DFT results

PBEsol+D3(BJ) run on BaZnIn₃ in I4mm, (100) face, 9.4 Å thick film (remark: doubtful: it includes the strain energy of another functional's geometry) finished: surface energy per unit area = 1.06 J/m2
DFT-r2SCAN run on ZrTa₅C₆ in Cmmm, (010) face, 13.4 Å thick film finished: density of states N(E) averaged over approximately EF ± 0.2 eV = 0.290 states/eV per atom
r2SCAN+D3(BJ) run on NbWV₂S₈ in P3m1, substitutional yttrium impurity at the niobium site (Y_Nb), site fraction 1/4 finished: unit cell dimension a = 3.243 Å, unit-cell parameter c = 24.33 Å, ⟨d⟩ from the doped site to its 6 NNs = 2.580 Å, change in cell volume per atom = 1.911 %
PET-MAD-S 1.6 (machine-learned potential) run on Sc2Ir3Ga in P-3m1 finished: volume = 15.6 Å3/atom
HISS+SOC run on CaZnSbH in R-3m finished: calculated band gap = 1.16 eV
r2SCAN+rVV10 run on CoPd4Ni4 in I4/mmm finished: net magnetization = 0.74 μB per atom
PBEsol+DMFT run on MnAlF₅ in Cmcm, substitutional iron impurity at the manganese site (Fe_Mn), site fraction 1/6 finished: largest screened d-shell local moment in the paramagnetic phase = 4.924 μB, instantaneous d-shell moment (maximum over sites) = 4.932 μB
HSE12s run on Sc₂Cu₂Zn₃ in C2/m, (100) face, 8.3 Å thick film (remark: doubtful: it includes the strain energy of another functional's geometry) finished: surface energy per unit area = 1.38 J/m2